| Formula | System | Method | Remark | Shift in the O K-edge absorption threshold with respect to the same atom without the defect [eV] | O K-edge XAS centroid shift vs. the same atom in the defect-free structure [eV] |
|---|---|---|---|---|---|
| a-InGaZnO4 cooled at a rate of 270 × 10¹² K/s | O atom (of a hydroxyl; neighbours In at 2.12 Å (which has 5 O), Zn at 2.17 Å (5 O), In at 2.37 Å (6 O); H at 0.973 Å; 0.97 Å from the defect) at interstitial H (charge +1; as a hydroxyl; nearest metals Ga at 2.6 Å, Zn at 2.7 Å, In at 2.7 Å, In at 3.0 Å and In at 3.0 Å) | r²SCAN with a full core hole | such values missed their lab check; a learned potential made the glass; includes a lasting rearrangement of the glass | 1.41 | 1.01 |
| amorphous 1:4:1 indium-gallium-zinc oxide | O atom (of a hydroxyl; neighbours Ga at 1.97 Å (which has 5 O), Ga at 2.03 Å (5 O); H at 0.976 Å; 0.98 Å from the defect) at interstitial H (charge +1; as a hydroxyl; nearest metals Ga at 2.5 Å, Ga at 2.5 Å, Ga at 2.7 Å, Ga at 2.7 Å and Ga at 2.8 Å) | r²SCAN with half a core hole | such values missed their lab check; a learned potential made the glass | 1.83 | 1.03 |
| amorphous Ga-Zn oxide (Ga:Zn = 1:1) | O atom (of a hydroxyl; neighbours Ga at 1.83 Å (which has 4 O), Ga at 1.92 Å (5 O); H at 1.013 Å; 1.01 Å from the defect) at interstitial H (charge +1; as a hydroxyl; nearest metals Zn at 2.5 Å, Ga at 2.5 Å, Ga at 2.5 Å, Ga at 2.6 Å and Zn at 2.8 Å) | LAK with a full core hole on r²SCAN geometries | such values missed their lab check; a learned potential made the glass; includes a lasting rearrangement of the glass | 1.21 | 0.99 |